First-principles data

Na₃MnO₄ in I-42m by SevenNet-0+D3(BJ) (machine-learned potential) → atomic volume 13 Å³ per atom
Cs₂SnO₂ in P-1, on the lattice of Cs2PbO2 by r2SCAN0 → calculated minimum direct energy gap 3.175 eV
LiAgScAlSe4 in Aem2 by GGA-PBEsol → atomic volume 25 Å³ per atom
Pt₁₀CuNi in P2/m by EAM (force field) → atomic volume 15 Å³ per atom